crystal, case, method, remark, result
Si–O bond cleavage in Si(OSiH3)F2-OSiH3 (a cluster model of SiO2) by F⁻ in aqueous solution, "6 extra explicit H2O, [etchant] = 1 M, associative pathway", ωB97M-V/C-PCM//B3LYP-D4, this method missed its lab check, "Gibbs free energy of the reactant complex relative to the separated reactants at 25 °C 21.9 kJ/mol; Gibbs free energy of the first intermediate (adduct) relative to the separated reactants at 25 °C -15.1 kJ/mol; Gibbs free energy of TS2 (Si–O bond formation) relative to the separated reactants at 25 °C 11.0 kJ/mol; free energy of intermediate 2 (an adduct) with respect to the isolated reactants at 25 °C -2.6 kJ/mol; TS3 Gibbs energy vs. free reactants (2 H transfers, 25 °C) 31.5 kJ/mol; relative free energy ΔG of the adduct INT3 at 25 °C with the separated reactants as reference 21.5 kJ/mol"
scission of the Si-N bond of Si(NH2)2(OH)-NHSiH3 (a Si3N4 model cluster) by HF2⁻ in aqueous solution, "4 extra explicit H2O, [etchant] = 1 M, associative pathway", PBE0-D3(BJ)/SMD//B3LYP-D4, this method missed its lab check, "Gibbs free energy of the reactant complex relative to the separated reactants at 25 °C 1.0 kJ/mol; G_rel of the 1st TS (forming Si–F bond, 25 °C, zero at separated reactants) 31.8 kJ/mol; Gibbs free energy of the first intermediate (adduct) relative to the separated reactants at 25 °C -32.9 kJ/mol; G_rel of the 2nd TS (H transfer, 25 °C, reference: reactants at infinite separation) 31.0 kJ/mol; free energy of intermediate 2 (an adduct) with respect to the isolated reactants at 25 °C 29.1 kJ/mol; relative free energy ΔG of the adduct INT3 at 25 °C with the separated reactants as reference 8.4 kJ/mol"
Si–Si bond cleavage in the silicon cluster model SiF3-SiF3 by HF in water, "3 extra explicit H2O, [etchant] = 1 M, associative pathway", r2SCAN-D4/SMD//B3LYP-D4, this method missed its lab check, "Gibbs free energy of the reactant complex relative to the separated reactants at 25 °C -5.6 kJ/mol; G(TS1) − G(separated reactants) for Si–F bond formation with H transfer at 25 °C -3.6 kJ/mol; Gibbs free energy of the first intermediate (adduct) relative to the separated reactants at 25 °C -36.1 kJ/mol; free energy of intermediate 2, with the bond cleaved and a new group on the centre, relative to the isolated reactants at 25 °C 19.2 kJ/mol; Gibbs energy ΔG of the post-reactive complex relative to the reactants at infinite separation (25 °C) -137.4 kJ/mol"